First-principles data

Calculations on Sc2Mn3Zn4 [Fmmm] with DFT-r2SCAN yield an average DOS within approximately ±0.4 eV of the Fermi level of 0.593 states/eV per atom.

With DFT-HSE06, we obtain for a chromium substitutional on tungsten (Cr_W) in MoWTaP3 [R3] (sublattice concentration 1/4) an average DOS within approximately ±0.4 eV of the Fermi level of 0.379 states/eV per atom.

With DFT-HSE06, we obtain for a scandium substitutional on hafnium (Sc_Hf) in WNbHfC3 [P3m1] (sublattice concentration 1/4) an average DOS within approximately ±0.4 eV of the Fermi level of 0.212 states/eV per atom.

Calculations on a neutral Ru vacancy in Y2RuCoSi2 [P-4m2] (24-atom cell) with DFT (LDA) yield an average DOS within approximately ±0.4 eV of the Fermi level of 0.676 states/eV per atom.

With optB88-vdW, we obtain for a cadmium substitutional on magnesium (Cd_Mg) in PdLaMg2 [Cmcm] (sublattice concentration 1/12) an average DOS within approximately ±0.4 eV of the Fermi level of 0.559 states/eV per atom.

Calculations on a neutral aluminum-site vacancy (V_Al) (site 3 of 4) in Al9CoMoNb [P312] (36-atom simulation cell) with DFT-PBEsol yield an average DOS within approximately ±0.4 eV of the Fermi level of 0.618 states/eV per atom, a spin polarization near E_F of -3.09 %, a net μ_spin per cell of 1.596 μ_B and a largest local spin magnetic moment μ_spin of 0.695 μ_B.

Calculations on a nickel substitutional on copper (Ni_Cu) in Al3CuCo2 [P4/mmm] (sublattice concentration 1/4) with DFT-PBEsol yield an average DOS within approximately ±0.4 eV of the Fermi level of 0.437 states/eV per atom.

With SOGGA, we obtain for a palladium substitutional on silver (Pd_Ag) in L12 InAg3 (sublattice concentration 1/24) (remark: doubtful) an average DOS within approximately ±0.4 eV of the Fermi level of 0.316 states/eV per atom.

Calculations on a gallium substitutional on platinum (Ga_Pt) in L12 AgPt3 [Pm-3m] (16.7% Ga doping) with DFT-PBEsol yield an average DOS within approximately ±0.4 eV of the Fermi level of 0.560 states/eV per atom.

Calculations on a neutral silver-site vacancy (V_Ag) in Ag6TeO8 [R-3] (30-atom simulation cell) with DFT-PBEsol yield an average DOS within approximately ±0.4 eV of the Fermi level of 0.382 states/eV per atom.

Calculations on Ru3CuNi2Pt2 [I4mm] with rVV10 yield an average DOS within approximately ±0.4 eV of the Fermi level of 1.438 states/eV per atom.

Calculations on a neutral Y vacancy (site 1 of 2) in Y6SbTe3S2 [C2/m] (36-atom cell) with DFT-PBEsol yield an average DOS within approximately ±0.4 eV of the Fermi level of 0.387 states/eV per atom.

With DFT-HSE06, we obtain for a neutral magnesium-on-gold antisite defect (Mg_Au) in InAu2Mg7 [I4/mmm] (50-atom simulation cell) an average DOS within approximately ±0.4 eV of the Fermi level of 0.336 states/eV per atom.

With r2SCAN+SOC, we obtain for a neutral palladium-site vacancy (V_Pd) (10-fold site) in Bi2InPd7Te2 [I4/mmm] (24-atom simulation cell) an average DOS within approximately ±0.4 eV of the Fermi level of 0.430 states/eV per atom.

Calculations on In2IrO6 [Pnnm] with r2SCAN+D3(BJ)-ATM yield an average DOS within approximately ±0.4 eV of the Fermi level of 0.529 states/eV per atom.

With DFT-PBEsol, we obtain for RuCo2Ni2Al5 [Amm2] an average DOS within approximately ±0.4 eV of the Fermi level of 0.477 states/eV per atom, a spin polarization near E_F of 0.96 % and a largest local spin magnetic moment μ_spin of 0.170 μ_B.